{"formula": "monoclinic Ag₂SnTe₃", "sg": "No. 9", "case": "(021) surface plane", "xc": "r2SCAN+rVV10", "remark": "perhaps lowered by a distortion", "surface energy [J/m^2]": 0.39}
{"formula": "tetragonal GaSn₂Bi", "sg": "No. 122", "case": "(001) surface plane", "xc": "RPBE", "remark": "relaxed again to a volume 10% larger than its try's", "Ead of H using RPBE [eV]": 0.26}
{"formula": "monoclinic LaMg₆Sn₂", "sg": "No. 12", "xc": "DFT (r2SCAN)", "density [g/cm³]": 3.91, "formation energy ΔEcp relative to the most competing phases [meV/atom]": 65, "E_coh [eV per atom]": 2.57, "density of states at the Fermi level [per eV per atom]": 0.45}
{"formula": "orthorhombic YPd", "sg": "No. 63", "case": "(010) surface plane", "xc": "DFT (r2SCAN)", "molecular CH₄ adsorption energy (DFT, r2SCAN) [eV]": -0.13}